{"formula": "dissociation of adsorbed I2 to 2 adsorbed I atoms on the Si termination of tetragonal WSi₂(112)", "xc": "r2SCAN+rVV10//rev-vdW-DF2", "remark": "the same calculation in rev-vdW-DF2 missed its lab check; the saddle is mainly another motion than the bond's breaking", "forward barrier E_a,fwd, referenced to the adsorbed reactant [eV]": 0.05, "E_a,app (from the gas-phase reactant) [eV]": -1.33}
{"formula": "bare TiN(100)", "case": "reaction Si(nPr)Cl3 → Si(nPr)Cl2* + Cl* (Si(nPr)Cl3 = trichloro(propyl)silane), 1.16 nm² cell, gas at 10 Pa", "xc": "transition-state theory on r2SCAN+rVV10", "remark": "this method missed its lab check on sticking probabilities", "activation energy of the reaction from the adsorbed state, from the local Arrhenius slope at 250 °C [eV]": 0.16, "log10 of the forward prefactor in s⁻¹ at 250 °C, with the adsorbed state as the initial state": 13.0, "base-10 logarithm of the unimolecular rate constant from the adsorbed state in s⁻¹ at 250 °C": 11.5, "log10 of the back-reaction rate constant in s⁻¹ at 250 °C": 9.0, "log₁₀ of the forward reaction rate per surface site (s⁻¹) at 250 °C, back reaction ignored": 4.2}
{"formula": "amorphous SiO₂ with a surface OH density of 4.1 nm⁻²", "case": "reaction O-H* + SiH(NMe2)3 → O-Si(NMe2)3* + H2 (first ligand exchange), 1.45 nm² supercell", "xc": "r2SCAN+rVV10", "remark": "this method missed its lab check on barriers; includes a rearrangement after desorption; one patch of a glass that a learned potential made", "overall barrier E_b (biggest climb from any state to a downstream state, up to and including desorption) [eV]": 1.75}
{"formula": "freestanding (110) film of cubic-phase CeO₂ (fluorite, space group Fm-3m) with a thickness of 8 cation layers", "case": "2 O replaced by 2 F apiece on each surface per 42 Å² cell", "xc": "r2SCAN+rVV10", "remark": "not checked against measurements", "surface energy (mean of both faces, relative to the crystal and free HF and H2O at 0 K) [J/m²]": -0.1, "energy relative to the bulk cubic (fluorite, Fm-3m) phase and free HF and H2O at 0 K [meV per cation]": -42.9, "ΔE per O → 2 F exchange vs. the bare slab (HF in, H₂O out, negative if favorable) [eV]": -2.036, "abs(E_vac(top face) − E_vac(bottom face)) [eV]": 0.00, "ionization energy shift with respect to the bare film (referenced to the bulk band edge, average of both faces) [eV]": 3.94}
{"formula": "wurtzite AlN with Zn on 12.5% of the cation sites and W on 4.17% of the cation sites", "case": "stress-free, one quasi-random Al40Zn6W2N48 cell", "xc": "r2SCAN+rVV10", "basal-plane static dielectric constant at fixed strain": 8.93, "low-frequency dielectric constant for E ∥ c, clamped cell": 11.10}
{"formula": "reaction 2 RuAl(s) + AlH(CH3)2(g) → Ru2Al3(s) + 1/4 C(s) + 7/4 CH4(g)", "xc": "RPBE//rev-vdW-DF2", "remark": "this method missed its lab check, putting depositions too far uphill", "ZPE-uncorrected reaction energy (electronic energies only) [eV]": -2.33, "thermodynamic driving force as ΔG of reaction at 200 °C, each gas at 1 bar [eV]": -2.28, "thermodynamic driving force as ΔG of reaction at 300 °C, each gas at 1 bar [eV]": -2.30, "thermodynamic driving force as ΔG of reaction at 400 °C, each gas at 1 bar [eV]": -2.30}
{"formula": "In-substituted wurtzite GaN (8.33% cation-site substitution)", "case": "(0001) film, +3% epitaxial strain, one Ga₄₄In₄N₄₈ SQS supercell, single-domain state", "xc": "PBEsol", "remark": "the same calculation in r2SCAN+rVV10 missed its lab check", "clamped-film piezoelectric coefficient d33,f along the film normal [pm/V]": 3.82}
{"formula": "thermally activated (plasma-free) ALD of NbSi₂ on NbSi₂(101̄2) with Si termination, half-cycles in the order NbI₅, Si₂H₆", "case": "doses: 10 Pa for 2 s then 100 Pa for 10 s, with 5 s purges", "xc": "a mean-field microkinetic model on rev-vdW-DF2 (worse than guessing on published processes)", "remark": "this model missed its lab check; some by-products' volatility is assumed; saturation is unsure, as dense layers rebuild the surface; by-products leave only because the model's crowding weakens their binding; self-limited growth; the outcome rests on a by-product's vapour pressure, which is very unsure", "net Nb GPC at 100 °C [atoms/nm²]": 1.9, "net Si GPC at 100 °C [atoms/nm²]": 3.9}
{"formula": "amorphous InGaZnO₄", "case": "In atom (bonded to 6 O at 2.10 to 2.24 Å), quenched structure 3, no defects", "xc": "LAK on r2SCAN geometries", "remark": "such values missed their lab check, which had only other elements; a learned potential made the glass", "¹¹⁵In nuclear quadrupole coupling constant (C_Q) [MHz]": -141}
{"formula": "step from cyclo[C(CHCH₂)CH(O)CHCHCHCH]* and O* (initial state) to cyclo[C(CHCH)CH(O)CHCHCHCH]* and OH* (final state) on the Ru(101̄5) facet", "xc": "optB88-vdW//rev-vdW-DF2", "remark": "the same calculation in rev-vdW-DF2 missed its lab check", "barrier height from the separately adsorbed reactants [eV]": 1.85}
{"formula": "H_i defect in amorphous In-Ga oxide, cation ratio In:Ga = 1:1", "case": "q = +1, O–H group with O–Ga = 1.83 Å, O–In = 2.16, 2.26 Å, H···O = 1.26 Å to the next O", "xc": "r²SCAN", "remark": "a learned potential made the glass; this method's wavenumbers just missed their lab check", "O-H stretching mode frequency (harmonic) [cm^-1]": 1520, "bond length d(O-H) [angstrom]": 1.110, "Bader charge of H [e]": 0.63}
{"formula": "the gas-phase dissociative electron attachment e⁻ + HfCl(OMe) → HfCl⁻ + OCH3", "xc": "CCSD(T)//ωB97X-D3(BJ)", "remark": "not checked against measurements; the spin-orbit correction may lower a closed shell slightly too much", "thermodynamic threshold (T = 0 K) [eV]": 5.07}